First-principles data

According to r2SCAN+rVV10, the band of the skeletal bend at C bonded to Ni, O and Ru (mixed with the skeletal bend at Ni bonded to three C and three Ru; skeletal bend at Ru bonded to C, Ni and 9 Ru; the higher in wavenumber of 2 such; 2 modes per cell) at the reacting site after the step Ni(CO)4 → Ni(CO)3* + CO* on clean Ru(0001) surface (1.0 nm² surface cell) (remark: such values missed their lab check in r2SCAN+rVV10; the product may have lower forms) has an intensity-weighted mean harmonic frequency of 423 cm⁻¹.